Computed values

At the vdW-DF-cx level, ScBN2 (space group P-6m2) (lattice parameters set to AlBN2 values) shows a density of states within about 0.2 eV of the Fermi level of 0.412 states/eV per atom. At the DFT (LDA) level, the niobium tungsten oxide NbWO4 (space group Cmmm) ((001) biaxial strain, ε = +1.2%) shows a density of states within about 0.2 eV of the Fermi level of 0.487 states/eV per atom. At the rev-vdW-DF2 level, the tungsten rhenium sulfide WReS4 (space group P-6m2) shows a density of states within about 0.2 eV of the Fermi level of 0.547 states/eV per atom, a spin polarisation near the Fermi level of 15.14 % and a largest spin moment on one atom of 0.395 μB. According to DFT-PBEsol, Hf2Si2CGe3 (space group Amm2) has a density of states within about 0.2 eV of the Fermi level of 0.480 states/eV per atom. At the DFT-PBE level, the iridium nickel silicide IrNi3Si4 (space group Pm) ((100) biaxial strain, ε∥ = +2%, ε⊥ = 0) shows a density of states within about 0.2 eV of the Fermi level of 0.290 states/eV per atom and a mean in-plane stress, positive in tension of 6.723 GPa. According to PBE+SOC, beta′-AgZn (ε = +2% along [111], all other strain components zero) has a density of states within about 0.2 eV of the Fermi level of 0.243 states/eV per atom and a mean Fermi velocity of 14.67 10⁵ m/s. According to DFT-PBEsol, SbPt7 (space group Fm-3m) has a density of states within about 0.2 eV of the Fermi level of 1.089 states/eV per atom. According to DFT-PBE, the tantalum molybdenum sulfide Ta3MoS6 (space group R3) (remark: doubtful: the average over energy may be far from the value at the Fermi level itself, and can even change the other way) has a density of states within about 0.2 eV of the Fermi level of 0.557 states/eV per atom. At the DFT-r2SCAN level, the palladium silicide Pd2Si (space group I4/mmm) shows a density of states within about 0.2 eV of the Fermi level of 0.388 states/eV per atom and a mean Fermi velocity of 7.698 10⁵ m/s. At the MS2 level, HfTi3Si4 (space group Pm) (-4.5% biaxial strain in the (001) plane) shows a density of states within about 0.2 eV of the Fermi level of 0.307 states/eV per atom. According to WC, the iridium arsenide IrAs (space group P63/mmc) (lattice parameters set to CoAs values) has a density of states within about 0.2 eV of the Fermi level of 0.413 states/eV per atom and a mean Fermi velocity of 8.319 10⁵ m/s. At the vdW-DF-cx level, the titanium tantalum vanadium silicide Ti2TaVSi4 (space group Pmm2) shows a density of states within about 0.2 eV of the Fermi level of 0.520 states/eV per atom. According to PBE+D3(BJ), NbWMoS6 (space group Cm) (-1.5% biaxial strain in the (010) plane) has a density of states within about 0.2 eV of the Fermi level of 0.335 states/eV per atom, an energy relative to the unstrained cell of 4.151 meV/atom and a mean in-plane stress, positive in tension of -2.393 GPa. At the DFT-PBEsol level, a 2D sheet of Re2S3Se (remark: doubtful: the cells may differ in a second way, such as a distortion that only some of them made, so their differences needn't come from the stated change) shows a density of states within about 0.2 eV of the Fermi level of 0.224 states/eV per atom. At the DFT-PBEsol level, the platinum palladium cobalt silicide PtPd2Co3Si3 (space group Amm2) shows a density of states within about 0.2 eV of the Fermi level of 0.882 states/eV per atom, a spin polarisation near the Fermi level of -39.25 % and a largest spin moment on one atom of 0.502 μB. At the r2SCAN+D3(BJ) level, GeSiSb2Cl2 (space group Pmm2) (lattice parameters set to GeSiAs2Cl2 values) (remark: doubtful) shows a density of states within about 0.2 eV of the Fermi level of 0.402 states/eV per atom.